Cu3Zn(111) slab (space group No. 221), 8.4 Å film; LDA; work function φ: 5.1 eV